Simulation summary

An O atom (of a hydroxyl; neighbours Ga at 1.95 Å (which has 5 O), In at 2.14 Å (6 O); H at 0.982 Å; 0.98 Å from the defect) at interstitial H (charge +1; as a hydroxyl; nearest metals Ga at 2.3 Å, Ga at 2.7 Å, In at 2.8 Å, Zn at 2.9 Å and In at 3.0 Å) in melt-quenched amorphous InGaZnO4 (quench rate 3 K/ps) was studied in r²SCAN with half a core hole (remark: such values missed their lab check; a learned potential made the glass; includes a lasting rearrangement of the glass), where its O K-edge XANES onset shift (same atom, with defect minus without) equals 1.75 eV and its O K-edge XANES centroid shift (same atom, with defect minus without) equals 1.75 eV.
Within LAK with a full core hole on r²SCAN geometries, the O atom (of those within 4 Å) whose 1s level changes most at an O vacancy (charge +2) in amorphous indium gallium zinc oxide with an atomic ratio of In:Ga:Zn = 5:1:3 (remark: such values missed their lab check; a learned potential made the glass; some sites aren't minima in HSE06; some sites include a lasting rearrangement of the glass) is found to have a mean change in the oxygen K-edge X-ray absorption onset energy of the same atom on introducing the defect (16 sites) of -0.35 eV, a shift of the O K-edge absorption threshold with respect to the same atom in the absence of the defect, minimum across 16 sites of -0.97 eV, an O K-edge absorption onset shift relative to the same atom without the defect, maximum over 16 sites of 0.13 eV, an O K-edge NEXAFS onset shift scatter (1σ, N = 16 sites) of 0.32 eV, an O K-edge XAS onset shift vs. the same atom without the defect (mean of the 3 sites with 2 In and 2 Zn nearest neighbors) of -0.75 eV and an O K-edge XAS onset shift vs. the same atom without the defect (mean of the 4 sites with 3 In and 1 Zn nearest neighbors) of -0.10 eV.
An O atom (neighbours Ga at 1.82 Å (which has 4 O), In at 2.08 Å (5 O), In at 2.13 Å (5 O); 2.39 Å from the defect) at an O vacancy (charge +2; the missing O was bonded to 4 In; nearest metals In at 2.4 Å, In at 2.5 Å, In at 2.6 Å, In at 3.1 Å and In at 3.2 Å) in amorphous In-Ga-O with In:Ga = 3:1 was studied in r²SCAN with a full core hole (remark: such values missed their lab check; a learned potential made the glass; includes a lasting rearrangement of the glass), where its O K-edge XANES onset shift (same atom, with defect minus without) equals -0.23 eV and its O K-edge XANES centroid shift (same atom, with defect minus without) equals -0.32 eV.
Within LAK with a full core hole on r²SCAN geometries, an O atom (of a hydroxyl; neighbours Zn at 1.96 Å (which has 4 O), Zn at 2.03 Å (5 O), Zn at 2.07 Å (5 O); H at 1.017 Å; 1.02 Å from the defect) at interstitial H (charge +1; as a hydroxyl; nearest metals Zn at 2.2 Å, Zn at 2.4 Å, Zn at 2.5 Å, In at 2.6 Å and In at 2.7 Å) in amorphous In-Zn oxide (In:Zn = 1:1) (remark: such values missed their lab check; a learned potential made the glass; includes a lasting rearrangement of the glass) is found to have an O K-edge XANES onset shift (same atom, with defect minus without) of 1.92 eV and an O K-edge XANES centroid shift (same atom, with defect minus without) of 0.98 eV.
An O atom (neighbours Ga at 1.88 Å (which has 4 O), Ga at 2.02 Å (5 O), In at 2.15 Å (6 O), In at 2.40 Å (6 O); 2.6 Å from the defect) at an O vacancy (charge +2; the missing O was bonded to 2 Ga and 1 Zn; nearest metals Zn at 2.0 Å, Ga at 2.2 Å, Ga at 2.3 Å, Ga at 2.5 Å and Ga at 3.3 Å) in amorphous In-Ga-Zn oxide (In:Ga:Zn = 2:1:1) was studied in r²SCAN with a full core hole (remark: such values missed their lab check; a learned potential made the glass), where its O K-edge XANES onset shift (same atom, with defect minus without) equals -0.27 eV and its O K-edge XANES centroid shift (same atom, with defect minus without) equals -0.37 eV.
Within r²SCAN with half a core hole, an O atom (of a hydroxyl; neighbours Ga at 1.86 Å (which has 4 O), In at 2.14 Å (5 O); H at 1.038 Å; 1.04 Å from the defect) at interstitial H (charge +1; as a hydroxyl; nearest metals Ga at 2.4 Å, In at 2.7 Å, Ga at 2.8 Å, In at 2.9 Å and In at 3.1 Å) in amorphous In-Ga-O with In:Ga = 1:1 (remark: such values missed their lab check; a learned potential made the glass; includes a lasting rearrangement of the glass) is found to have an O K-edge XANES onset shift (same atom, with defect minus without) of 1.53 eV and an O K-edge XANES centroid shift (same atom, with defect minus without) of 1.77 eV.
An O atom (of a hydroxyl; neighbours In at 2.23 Å (which has 6 O), In at 2.35 Å (6 O), In at 2.41 Å (6 O); H at 0.971 Å; 0.97 Å from the defect) at interstitial H (charge +1; as a hydroxyl; nearest metals In at 2.5 Å, In at 2.6 Å, In at 2.6 Å, In at 2.9 Å and In at 3.1 Å) in amorphous indium gallium zinc oxide with an atomic ratio of In:Ga:Zn = 10:1:1 was studied in LAK with a full core hole on r²SCAN geometries (remark: such values missed their lab check; a learned potential made the glass), where its O K-edge XANES onset shift (same atom, with defect minus without) equals 1.91 eV and its O K-edge XANES centroid shift (same atom, with defect minus without) equals 1.00 eV.
Within r²SCAN with a full core hole, an O atom (of a hydroxyl; neighbours Ga at 1.82 Å (which has 4 O), In at 2.13 Å (6 O); H at 1.010 Å; 1.01 Å from the defect) at interstitial H (charge +1; as a hydroxyl; nearest metals Ga at 2.3 Å, Ga at 2.3 Å, Zn at 2.4 Å, Zn at 2.5 Å and In at 2.6 Å) in amorphous indium gallium zinc oxide with an atomic ratio of In:Ga:Zn = 2:2:1 (remark: such values missed their lab check; a learned potential made the glass; includes a lasting rearrangement of the glass) is found to have an O K-edge XANES onset shift (same atom, with defect minus without) of 1.01 eV and an O K-edge XANES centroid shift (same atom, with defect minus without) of 1.10 eV.